Computed values

r²SCAN+rVV10 run on IrNb9Se20 (P-1) finished: shear modulus = 26 GPa, Young's modulus = 65 GPa
the study of a defect (r²SCAN, along one configuration coordinate) run on CuCdGaS3 (Cm), calcium at the gallium position finished: width of the defect's emission band at half its height, at 300 K = 0.20 eV
r²SCAN+rVV10 run on CaRuB (P4/nmm) finished: volume = 21.1 Å³ per atom
r²SCAN+U run on beta-VTeO4(010) surface (P21/c) finished: adsorption energy of H on an anion = -0.15 eV